Simulation summary

When Cd4SnS4Se (#160) is calculated with HSE06 (remark: doubtful), the calculated electronic band gap is 0.2 eV.
When BaCaSr2Cd4 (#6) is calculated with r2SCAN, the density of electronic states g(E) within roughly 0.4 eV on either side of the Fermi level is 0.812 states/eV per atom and the ΔE_mix vs. R3m BaSrCd2 and R3m CaSrCd2 is 2.917 meV/atom.
When a K_Ca center in CaRu2P2 (#139) (site fraction 1/5) is calculated with r2SCAN, the density of electronic states g(E) within roughly 0.4 eV on either side of the Fermi level is 0.294 states/eV per atom.
When a (111) slab of HoTl3 (#221) (film thickness 10.8 Å) is calculated with PET-OMat-S (machine-learned potential), the surface energy is 0.5 J/m².
We ran r2SCAN+SOC on a neutral Pt interstitial in Y2Pt4CuGe3 (P-4m2) (30-atom cell) and found that its density of electronic states g(E) within roughly 0.4 eV on either side of the Fermi level is 0.399 states/eV per atom.
We ran HSE06 on an Ag_Au center (12-fold site) in Sr2Pd5Au5 (#47) (site fraction 1/10) and found that its ΔE_sub is 0.3 eV.
We ran PBEsol on the (11-20) surface of Ga4NP2As (P3m1) (7.4 Å film) and found that its ionization potential is 5.2 eV.
When a (110) slab of MgAg2Cu (#225) (film thickness 6.7 Å) is calculated with MACE-MPA-0 (machine-learned potential), the surface energy is 0.8 J/m².